First-principles data

[DFT-r2SCAN] trigonal Ta4CAs2N (#164): bulk modulus K = 224 GPa
[DFT-r2SCAN] monoclinic CrGeO4H (#6): bulk modulus K = 185 GPa